Crystal	Space group	System	Method	Work function [eV]
SnCuO2	P4mm	sheet, 3 layers	PBE+U	5.10
(0 0 1)-oriented orthorhombic manganese monophosphide surface	-	11.7 Å thick film	PBE	4.93